Simulation summary

We ran MACE-MPA-0 (machine-learned potential) on tetragonal NiZrGe [P4/nmm, #129] (remark: without LO-TO splitting) and found that its top zone-centre optical mode is 245 cm⁻¹.
When rhombohedral Al₃La₄ [R3̄, #148] is calculated with PET-OMAD-S (machine-learned potential), the volume per atom is 26.7 A^3/atom.
When AuGaS2 [I-42d] (on the lattice of AgGaS2) is calculated with DFT (PBEsol), the power reflection coefficient at 589 nm is 33.81 %, the refractive index n (λ = 589 nm) is 3.309, the extinction coefficient at 589 nm is 1.196, the refractive index n (λ = 193 nm) is 2.045 and the extinction coefficient at 193 nm is 1.708.
We ran PET-MAD-S 1.6 (machine-learned potential) on monoclinic ordered Ga₀.₈Al₀.₂Sb [Cm, #8] and found that its lowest Γ-point phonon frequency excluding acoustic modes (imaginary reported as negative) is 32.45 cm⁻¹.
We ran DFT (PBEsol) on tetragonal IrHf [P4/mmm, #123] and found that its Debye temperature from elastic constants is 252.1 K.
When rhombohedral ordered SnS₁.₅Se₀.₂₅Te₀.₂₅ [R3m, #160] ([112̄0]–[0001] shear strain: +1.8%) is calculated with PBE0, the calculated smallest valence-to-conduction band gap at the same k-point is 1.718 eV.
When AuCd-type PtNb is calculated with PET-OMAD-S (machine-learned potential), the B0 is 225 GPa.
We ran MVS on tetragonal AuNiAg₂ [P4/mmm, #123] (under an applied pressure of 3 GPa) and found that its Fermi-surface average of vF is 4.976 10⁵ m/s.
When orthorhombic Ag₃RbCl₆ [Cmmm, #65] is calculated with WC, the density of states N(E) averaged over approximately EF ± 0.2 eV is 0.390 states/eV per atom.
When cubic CaGeSe₂ [Fd3̄m, #227] is calculated with vdW-DF3-opt2 (remark: without LO-TO splitting), the top zone-centre optical mode is 231 cm⁻¹.
When tetragonal AlNi₂NaSe₄ [I4̄2m, #121] is calculated with DFT (PBEsol), the density of states N(E) averaged over approximately EF ± 0.2 eV is 0.373 states/eV per atom, the Hill-averaged shear modulus GH is 14.91 GPa, the isotropic Young's modulus in the Voigt–Reuss–Hill (VRH) scheme is 41.04 GPa, the C11 is 115.0 GPa, the C12 is 80.42 GPa and the C13 is 45.18 GPa.
When hexagonal Zn₃Ge [P6₃/mmc, #194] is calculated with AM05 (remark: doubtful: it includes the strain energy of another functional's geometry), the formation energy is 0.16 eV/atom.
When tetragonal Ga₂CdHf [P4/mmm, #123] is calculated with r2SCAN meta-GGA, the B0 is 107 GPa.
When monoclinic Bi₃AuO₆ [P2/m, #10] is calculated with r2SCAN meta-GGA, the Debye temperature from elastic constants is 237.3 K.
We ran optPBE-vdW on tetragonal In₈CuCoNi₂ [P422, #89] and found that its formation energy is -0.02 eV/atom.
When K2TlPO4 [Imm2] is calculated with DFT-LDA, the calculated smallest valence-to-conduction band gap at the same k-point is 3.590 eV.